Calculated properties

Q: What does DFT-r2SCAN give for KZn2(BO3)Cl2 [R32]?
A: The average atomic basin volume of potassium from Bader analysis is 22.6 Å3, the average atomic basin volume of zinc from Bader analysis is 11.4 Å3, the average atomic basin volume of boron from Bader analysis is 1.7 Å3, the average atomic basin volume of oxygen from Bader analysis is 16.7 Å3 and the average atomic basin volume of chlorine from Bader analysis is 37.3 Å3.

Q: What does DFT-r2SCAN give for PdCu₂AgAu [C2/m]?
A: The resistivity–mean free path product along the worst axis is 12.1 ×10⁻¹⁶ Ω m².

Task: estimate the r²SCAN+U result for LiMn3F7 [Cmcm].
Answer: E_hull 64 meV atom⁻¹ and crystal density 3.96 g cm⁻³

Task: estimate the r²SCAN+rVV10 shifted to the HSE06 gap result for K₂TeI₂Cl₄ [I4/m].
Answer: RI at 589 nm (polarization ⊥ c) 2.14 and real part of the refractive index for E ∥ c at 589 nm 2.91